Simulation summary

1. CrSnO4 (space group C2/m, No. 12): spin-polarised G₀W₀@HSE06 energy of the lowest unoccupied d state relative to the CBM (G0W0 on HSE06) 0.00 eV
2. NiFeO2F (space group P-1), start: HSE06: spin-polarised G₀W₀@HSE06 energy of the lowest unoccupied d state relative to the CBM (G0W0 on HSE06) 0.00 eV
3. Mn2FeO3 (space group C2/m), start: HSE06: spin-polarised G₀W₀@HSE06 energy of the lowest unoccupied d state relative to the CBM (G0W0 on HSE06) 1.59 eV
4. NiF3 (space group R-3, No. 148), start: HSE06: spin-polarised G₀W₀@HSE06 energy of the lowest unoccupied d state relative to the CBM (G0W0 on HSE06) 0.00 eV
5. NiCO3 (space group R-3c): spin-polarised G₀W₀@HSE06 energy of the lowest unoccupied d state relative to the CBM (G0W0 on HSE06) 0.00 eV
6. NaCoF3 (space group Cmcm, No. 63): spin-polarised G₀W₀@HSE06 energy of the lowest unoccupied d state relative to the CBM (G0W0 on HSE06) 0.49 eV
7. RbCoO2 (space group I-42d, No. 122), start: HSE06: spin-polarised G₀W₀@HSE06 energy of the lowest unoccupied d state relative to the CBM (G0W0 on HSE06) 0.00 eV
8. Ni(ClO4)2 (space group R-3, No. 148): spin-polarised G₀W₀@HSE06 energy of the lowest unoccupied d state relative to the CBM (G0W0 on HSE06) 0.00 eV
9. guyanaite (CrO(OH)) (space group Pmn21, No. 31), start: HSE06: spin-polarised G₀W₀@HSE06 energy of the lowest unoccupied d state relative to the CBM (G0W0 on HSE06) 0.00 eV
10. tetragonal MnV2O4 (space group I41/amd, No. 141), start: HSE06: spin-polarised G₀W₀@HSE06 energy of the lowest unoccupied d state relative to the CBM (G0W0 on HSE06) 0.00 eV